Calculated properties

Formula & Symmetry & System & Method & Remark & Result & measured \\
\hline
WRuO4 & P-421m & (100) surface, 7.1 Å film & PBEsol & - & mean nearest-neighbor separation 1.881 Å; slab thickness between the outermost nuclei 7.202 Å; minimum distance between any two atoms 1.812 Å & - \\
orthorhombic B2NbTi & Amm2 & Mo on the Nb site, substituted fraction x = 1/7 & BLYP & doubtful: it includes the strain energy of another functional's geometry & substitution energy 0.0 eV & - \\
(110) orthorhombic ordered Mg0.5Cd0.5Se surface & Pmn21 & d_slab = 7.6 Å & r²SCAN & - & electron affinity (EA) 4.3 eV & - \\
PtNi6 & C2/m & (100) surface, 14.9 Å film & PBEsol & - & work function φ 4.8 eV & - \\
monoclinic ordered Sn0.125Ge0.125Si0.75O2 & C2/m & - & rigid-ion Morse (force field) & - & cell volume per atom 9 Å³ per atom & - \\
rock-salt PbTe & Fm-3m & (001) surface, 19.3 Å film & PBE & - & ionization potential 4.5 eV & PbTe (Fm-3m): ionisation energy = 5 eV (sum of gap and electron affinity) \\
(10-10) hexagonal BiMn surface & P63/mmc & d_slab = 11.2 Å & WC & - & computed energy band gap 0.0 eV & bulk BiMn (low-temperature phase, NiAs type, P63/mmc): band gap = 0 eV (metallic, no gap) \\
(111) L12 Cu3Pd surface & Pm-3m & d_slab = 8.6 Å & PET-OMat-S (machine-learned potential) & - & surface energy 1.4 J/m2 & - \\
Ti5Nb2C3N4 & R3m & O substituting for N (site 4 of 4), 8.33% O & PBE & - & density of states N(E) averaged over approximately E_F ± 0.4 eV 0.353 states/eV per atom & - \\
(11-20) trigonal Be2NbSi2Y surface & P-3m1 & d_slab = 3.7 Å & r²SCAN & - & surface energy 2.0 J/m2 & - \\
Ba3ZnP2S & P4/mmm & (110) surface, 9.9 Å film & SevenNet-0 (machine-learned potential) & - & surface energy 0.3 J/m2 & - \\
α-Sn & Fd-3m & P substituting for Sn, 1 in 32 & r²SCAN & - & density of states N(E) averaged over approximately E_F ± 0.4 eV 0.122 states/eV per atom & - \\
(001) rock-salt MgSe surface & Fm-3m & d_slab = 10.9 Å & revPBE & - & electron affinity (EA) 3.2 eV & - \\
(11-20) hcp Y surface & - & d_slab = 9.0 Å & LDA & - & density of states N(E) averaged over approximately E_F ± 0.2 eV 1.950 states/eV per atom & - \\
TiSe & Pnma & (001) surface, 9.3 Å film & PBEsol & - & surface energy 1.3 J/m2 & - \\
Au2Pd & - & thin film exposing the (001) face, ~12 Å thick, outermost Au replaced by Ag & PBE & - & mean nearest-neighbor separation 2.820 Å; geometric thickness (center to center of the outermost atoms) 9.729 Å; substituent–host NN distance in the slab 2.812 Å & - \\